| compound | symmetry | case | functional | result |
|---|---|---|---|---|
| tetragonal Al5SbAs4 | I-4 | - | r2SCAN+rVV10 | ρ_calc 3.87 g/cm³; energy relative to competing phases 14 meV per atom; cohesive energy (E_coh) 3.90 eV per atom |
| tetragonal WScBa2O5N | I4mm | - | DFT (r2SCAN) | ρ_calc 7.09 g/cm³; energy relative to competing phases -2 meV per atom; cohesive energy (E_coh) 6.39 eV per atom |
| W8TcSi | Pmma | - | DFT (r2SCAN) | ρ_calc 17.23 g/cm³; energy relative to competing phases 49 meV per atom; cohesive energy (E_coh) 7.52 eV per atom; electronic density of states at the Fermi level N(E_F) 0.48 per eV per atom |
| La3Ga5O12 | Ia-3d | - | DFT (r2SCAN) | ρ_calc 6.26 g/cm³; energy relative to competing phases -1 meV per atom; cohesive energy (E_coh) 5.75 eV per atom |
| rhombohedral Rh6Na11KF36 | R3 | - | DFT (r2SCAN) | ρ_calc 3.76 g/cm³; energy relative to competing phases 28 meV per atom; cohesive energy (E_coh) 3.78 eV per atom |
| triclinic LiNd3CuHfS4O28Te4 | P1 | - | r2SCAN+U | ρ_calc 4.74 g/cm³; energy relative to competing phases 30 meV per atom |
| tetragonal AlAg8 | I4/mmm | - | DFT (r2SCAN) | ρ_calc 9.65 g/cm³; energy relative to competing phases 24 meV per atom; cohesive energy (E_coh) 2.96 eV per atom; electronic density of states at the Fermi level N(E_F) 0.27 per eV per atom |
| monoclinic Cd4MgCa5O10 | C2/m | - | r2SCAN+rVV10 | ρ_calc 5.39 g/cm³; energy relative to competing phases 30 meV per atom; cohesive energy (E_coh) 4.79 eV per atom |
| monoclinic Ir16Y7LiO48 | Cm | - | DFT (r2SCAN) | ρ_calc 8.38 g/cm³; cohesive energy (E_coh) 5.47 eV per atom; electronic density of states at the Fermi level N(E_F) 0.162 per eV per atom |
| tetragonal ZnLi2F4 | P4_122 | - | DFT (r2SCAN) | ρ_calc 3.59 g/cm³; energy relative to competing phases 7 meV per atom |
| monoclinic RuCa2O4 | P2_1/c | - | DFT (r2SCAN) | ρ_calc 4.63 g/cm³; energy relative to competing phases 24 meV per atom; cohesive energy (E_coh) 5.50 eV per atom; electronic density of states at the Fermi level N(E_F) 0.26 per eV per atom |
| monoclinic Cd3Se2S | Cc | - | r2SCAN+rVV10 | ρ_calc 5.36 g/cm³; energy relative to competing phases 3 meV per atom; cohesive energy (E_coh) 2.82 eV per atom |
| Ti2NiPt | P21/m | no spin | DFT (r2SCAN) | ρ_calc 10.06 g/cm³; cohesive energy (E_coh) 5.62 eV per atom; electronic density of states at the Fermi level N(E_F) 0.859 per eV per atom |
| tetragonal CaSrBa2Cl8 | I4/mmm | - | DFT (r2SCAN) | ρ_calc 3.18 g/cm³; energy relative to competing phases 32 meV per atom; cohesive energy (E_coh) 4.35 eV per atom |
| monoclinic Bi4Sn2Pt3Rh3 | C2/m | - | r2SCAN+rVV10 | ρ_calc 13.05 g/cm³; energy relative to competing phases 14 meV per atom; cohesive energy (E_coh) 4.75 eV per atom; electronic density of states at the Fermi level N(E_F) 0.45 per eV per atom |
| hexagonal AlMg2CaN3 | P6_3mc | - | r2SCAN+rVV10 | ρ_calc 3.01 g/cm³; energy relative to competing phases 107 meV per atom; cohesive energy (E_coh) 4.54 eV per atom |
| hexagonal Au2TaTi2N2 | P6_3/mmc | - | DFT (r2SCAN) | ρ_calc 12.54 g/cm³; energy relative to competing phases 144 meV per atom; cohesive energy (E_coh) 5.84 eV per atom; electronic density of states at the Fermi level N(E_F) 0.81 per eV per atom |
| cristobalite-type PON | I2_12_12_1 | - | r2SCAN+rVV10 | ρ_calc 2.78 g/cm³; energy relative to competing phases -57 meV per atom; cohesive energy (E_coh) 5.05 eV per atom |
| hexagonal Nb12N13 | P6_3/m | - | DFT (r2SCAN) | ρ_calc 7.89 g/cm³; energy relative to competing phases 53 meV per atom; cohesive energy (E_coh) 6.85 eV per atom; electronic density of states at the Fermi level N(E_F) 0.26 per eV per atom |
| orthorhombic Co5Fe2Si | Pbam | - | DFT (r2SCAN) | ρ_calc 8.23 g/cm³; energy relative to competing phases 92 meV per atom; cohesive energy (E_coh) 4.86 eV per atom; electronic density of states at the Fermi level N(E_F) 0.53 per eV per atom |
| Lu3Th7Pt7Au3Pb7Sn3 | R3m | - | r2SCAN+rVV10 | ρ_calc 12.67 g/cm³; energy relative to competing phases 9 meV per atom; cohesive energy (E_coh) 5.78 eV per atom |
| trigonal Ti4K2O9 | P-3c1 | - | r2SCAN+rVV10 | ρ_calc 3.59 g/cm³; cohesive energy (E_coh) 6.25 eV per atom |
| rhombohedral TiFeSr2O6 | R-3m | - | r2SCAN+U | ρ_calc 5.33 g/cm³; energy relative to competing phases 12 meV per atom; electronic density of states at the Fermi level N(E_F) 0.03 per eV per atom |
| orthorhombic CuMgO3H3 | P2_12_12_1 | - | r2SCAN+U+rVV10 | ρ_calc 3.34 g/cm³; energy relative to competing phases 35 meV per atom |